Compound, System, Method, Remark, Shortest bond from adsorbate O to surface Mo [Å]
O_ad on Cp/Mo(321) with a Cp surface density of 2.4 nm⁻², 1.67 nm² cell, rev-vdW-DF2, the layer has a lower arrangement that the search missed, 2.02